Computed values

Crystal & Symmetry & System & Theory & Defect formation energy [eV] \\
\hline
beryllium diphosphide (BeP2) & C2/c, monoclinic & neutral V_P center, site 8f at 0.17 0.06 0.92, P-rich & r²SCAN & 2.89 \\
sulvanite-type copper niobium sulfide & - & neutral V_Nb center, Nb-rich & r²SCAN & 6.24 \\
Ba3Ti3O8 & P-1 & neutral Ba vacancy, site 2i at 0.34 0.33 0.67, Ba-rich & r2SCAN+U & 3.50 \\
CrB-type ScGa & - & neutral V_Ga center, Ga-rich & r²SCAN & 2.34 \\
Cd3ZnTe4 & I-42m, tetragonal & neutral V_Zn center, Zn-rich & r2SCAN+rVV10 & 2.65 \\
Ga3AlN4 & Cm, monoclinic & neutral V_Ga center, site 2a at 0.25 0 0.58, Ga-rich & r²SCAN & 7.46 \\
EuMoO4F & P2_1/c, monoclinic & neutral V_Mo center, Mo-rich & r²SCAN & 8.95 \\
Y5Ir2O12 & C2/m, monoclinic & neutral V_O center, site 4i at 0.0 0 0.32, O-rich & r²SCAN & 2.95 \\
Ba2SrIrO6 & C2/m, monoclinic & neutral V_O center, site 4i at 0.28 0 0.22, O-rich & r²SCAN & 3.21 \\
1T-platinum disulphide & P-3m1, trigonal & neutral V_Pt center, Pt-rich & r2SCAN+rVV10 & 4.44 \\
Ni3AuSi6 & R-3m, rhombohedral & neutral V_Si center, site 6c at 0 0 0.21, Si-rich & r²SCAN & 1.14 \\
Sr11Mg2Si10 & C2/m & neutral Si vacancy, site 4i at 0.24 0 0.25, Si-rich & r²SCAN & 1.87 \\